Calculated properties

compound & symmetry & functional & result \\
\hline
NaZn₂ScS₄ & P-3m1 & r2SCAN & formation energy -1.48 eV/atom \\
Sb₂Se₂ICl & Pmn2₁ & HSE06 & computed least direct gap 2.22 eV \\
ZrCuGa₂ & P4/mmm & r2SCAN & net magnetic moment 0.00 μB/atom \\
CsRbS8 & C2 & time-dependent LDA & main peak of electron energy loss by TDDFT 19.3 eV \\